DFT results

| compound | space group | method | unit cell dimension a [Å] | lattice constant b [Å] | length of lattice vector c [Å] |
|---|---|---|---|---|---|
| OsRuP4 | No. 10 | HSE06 | 5.087 | 2.888 | 5.884 |